DFT-r2SCAN run on Ba2NiRuTe6 (space group P21212) finished: cell volume per atom = 31.6 Å3/atom
DFT-PBEsol run on RhCo2 (space group Pnma) finished: bulk modulus B_0 = 242 GPa